Ge, defect pair of a substitutional S atom and a substitutional Al atom, at the measured lattice, charge 0, spin 1/2, about C3v symmetry, nucleus: Ge with 4 Ge at 2.45 to 2.46 Å, 9.78 Å from the atom with the most spin, mean of 3 alike | PBEsol on HSE06 geometries (remark: the cell is far too small for this state; sensitive to the k-mesh; rough, as it's sensitive to the k-mesh; the isotropic part lacks core polarization) | ⁷³Ge Fermi contact hyperfine interaction -8.15 MHz | ⁷³Ge axial hyperfine parameter b (defined by A∥ = a + 2b) -0.11 MHz
alpha-quartz GeO2 in P3121, Mg on Ge's site, charge -1, spin 1/2, about C2 symmetry, nucleus: Ge with 4 O at 1.74 to 1.76 Å, 1.74 Å from the atom with the most spin, mean of 2 alike | HSE06 (remark: the isotropic part lacks core polarization) | ⁷³Ge Fermi contact hyperfine interaction 15.2 MHz | ⁷³Ge axial hyperfine parameter b (defined by A∥ = a + 2b) -0.23 MHz
zinc-blende GeSi, Si-site Mn, an ordered alloy, charge +1, spin 1, about Td symmetry, nucleus: Ge with 4 Si at 2.40 to 2.41 Å, 6.07 Å from the atom with the most spin, mean of 12 alike | r2SCAN on HSE06 geometries (remark: may be spin-contaminated; the isotropic part lacks core polarization) | ⁷³Ge Fermi contact hyperfine interaction 0.61 MHz | ⁷³Ge axial hyperfine parameter b (defined by A∥ = a + 2b) 0.66 MHz